First-principles data

MgWO₄·H₂O in C2/c by DD-r2SCANH with spin-orbit coupling => excess of the least direct gap over the band gap by DD-r2SCANH 0.00 eV
RbLuSe2 in R-3m by DD-r2SCANH with spin-orbit coupling => excess of the least direct gap over the band gap by DD-r2SCANH 0.85 eV
Be₄Al₅B₁₁O₂₈ in P2 by DD-r2SCANH => excess of the least direct gap over the band gap by DD-r2SCANH 0.00 eV
Y₃O₄I in Cmcm by DD-r2SCANH with spin-orbit coupling => excess of the least direct gap over the band gap by DD-r2SCANH 0.16 eV
Rb₃BrCl₂ in P4/mmm by DD-r2SCANH with spin-orbit coupling => excess of the least direct gap over the band gap by DD-r2SCANH 0.00 eV
Ca₂Mg₂CuP₃ in P6₃/mmc by DD-r2SCANH with spin-orbit coupling => excess of the least direct gap over the band gap by DD-r2SCANH 1.18 eV
Ca2Sb2O7 in Fd-3m by DD-r2SCANH with spin-orbit coupling => excess of the least direct gap over the band gap by DD-r2SCANH 0.00 eV
CuKrI in P4/nmm by DD-r2SCANH with spin-orbit coupling => excess of the least direct gap over the band gap by DD-r2SCANH 0.00 eV
Tl2Cu2SiS4 in Ibam by DD-r2SCANH with spin-orbit coupling => excess of the least direct gap over the band gap by DD-r2SCANH 0.32 eV
RbTlO₂ in R3̄m by DD-r2SCANH with spin-orbit coupling => excess of the least direct gap over the band gap by DD-r2SCANH 0.10 eV
BaCO3 in R3m by DD-r2SCANH with spin-orbit coupling => excess of the least direct gap over the band gap by DD-r2SCANH 0.19 eV
Rb₂Al₂As₂O₇ in R3̄m by DD-r2SCANH with spin-orbit coupling => excess of the least direct gap over the band gap by DD-r2SCANH 0.04 eV